r²SCAN gives AgUF6 [P42/mcm] a volume per atom of 15.0 Å^3/atom.